Computed values

tetragonal WSi2 (space group No. 139), F interstitial (F_i), another low-energy site, F with 1 Si and 2 W neighbors, 1.04 Å from the nearest ideal Si lattice position | DFT (r2SCAN) | lowest of the three local vibrational mode energies of F (host atoms fixed) 42 meV | F LVM energy (middle of 3 modes, fixed host) 53 meV | highest F vibrational frequency ħω in the rigid-lattice approximation 64 meV